Calculated properties

Q: What does r2SCAN with HSE06 band edges give for nitrogen incorporated on the oxygen sublattice (NO) in Nb₂MgO₆ (Pbcn) (site 8d at 0.24 0.38 0.42) (remark: further charges may be stable)?
A: The no. of unpaired e⁻ (charge +3) is 0.00, the no. of unpaired e⁻ (charge +2) is 1, the no. of unpaired e⁻ (charge 0) is 1 and the no. of unpaired e⁻ (charge -1) is 0.00.

Task: estimate the r2SCAN+rVV10 with HSE06 band edges result for silver incorporated on the cadmium sublattice (AgCd) in zinc-blende CdSe (F4̄3m) (remark: further charges may be stable).
Answer: (0/-) level relative to the valence band maximum 0.70 eV and (0/-) level's depth below the conduction band minimum 0.82 eV

Task: estimate the r2SCAN with HSE06 band edges result for interstitial S in Sr3B2S6 (C2/c) (in the growth that favours it most) (remark: further charges may be stable).
Answer: formation energy at the VBM for charge state 0 0.90 eV and formation energy at the VBM for charge state -2 4.48 eV

Q: What does DFT-r2SCAN give for the (101̄1) facet of C14 Fe₂Hf (P6₃/mmc) (terminated by a half layer of Fe, with 2 Fe beneath)?
A: The average surface stress (fxx + fyy)/2 (positive in tension) is 1.6 N/m.

Task: estimate the DD-RSH-CAM result for barium incorporated on the potassium sublattice (BaK) in AlLiK₂P₂ (Ibam) (remark: further charges may be stable).
Answer: (+/0) level relative to the valence band maximum 2.61 eV and (+/0) level's depth below the conduction band minimum 0.51 eV

Q: What does DFT-HSE06 give for the (010) surface of NiC6N2H4Br2 (Pmc21) (ending in H (out of HBr) over C (out of 3 C), H, H, 2 C (out of 3 C), Br (out of HBr) and CN, from the bulk band edges)?
A: The IP is 5.15 eV.

Task: estimate the r2SCAN+U result for the (001) surface of SrFe(PO4)F2 (P21/c) (ending in O over O (out of SrPO), F, SrP (out of SrPO) and O2F).
Answer: site-projected magnetic moment of the outermost Fe atoms 3.94 Bohr magnetons

Task: estimate the DFT-r2SCAN result for the (001) facet of Rh₃Ni₃Hf₂ (Pmmm) (HfNi-terminated, with NiRh beneath).
Answer: work function Φ 4.09 eV

Q: What does DFT-r2SCAN give for the (100) facet of Pd₅ScS (P4/mmm) (ScPd₂-terminated, with Pd₃S beneath and, on the other side, Pd₃S-terminated, with ScPd₂ beneath)?
A: The average surface energy is 1.41 J m⁻² and the mean direction-averaged surface stress (tensile positive) is 1.4 N/m.

Q: What does DFT-r2SCAN give for the (103) facet of Pd₃V₂ (I4/mmm) (terminated by a half layer of Pd, with V, Pd and Pd beneath)?
A: The average surface stress (fxx + fyy)/2 (positive in tension) is 1.2 N/m.

Q: What does DFT-r2SCAN give for the (101̄1) facet of NiAs-type VP (P6₃/mmc) (terminated by a half layer of V, with P beneath)?
A: The work function Φ is 4.09 eV.

Task: estimate the r2SCAN with HSE06 band edges result for fluorine incorporated on the oxygen sublattice (FO) in ZrSi₂O₆ (C2/c) (site 8f at 0.14 0.26 0.21) (remark: further charges may be stable).
Answer: zero-phonon line (ZPL) for hole capture at q = 0 4.62 eV, dFC (hole capture, initial charge state 0) 1.08 eV, average vibrational quantum for hole capture by a center of charge 0 86 meV, lower-bound estimate of the Huang–Rhys parameter S for hole trapping in charge state 0 12.5, classical barrier ΔEb for non-radiative hole capture in the 0 charge state 2.92 eV and emission peak energy for radiative hole capture in charge state 0 3.55 eV

Q: What does r2SCAN with HSE06 band edges give for interstitial hydrogen (Hᵢ) in beta-K₂CO₃ (C2/c)?
A: The (+/-) level relative to the valence band maximum is 3.43 eV and the (+/-) level's depth below the conduction band minimum is 2.37 eV.

Task: estimate the DFT-r2SCAN result for the (101̄2) facet of AuCaP (P6₃/mmc) (AuP-terminated, with 2 Ca beneath).
Answer: surface energy 0.79 J m⁻²

Task: estimate the DFT-HSE06 result for Al on Ge's site in Ge3N4 (P31c) (site 6c at 0.09 0.83 0.3) (remark: further charges may be stable).
Answer: (0/-) level relative to the valence band maximum 0.74 eV and (0/-) level's depth below the conduction band minimum 3.06 eV

Q: What does DFT-HSE06 give for the (110) facet of MnAg₂GeS₄ (I4̄) (terminated by a half layer of AgMn, with S beneath, from the bulk band edges)?
A: The IP is 6.88 eV.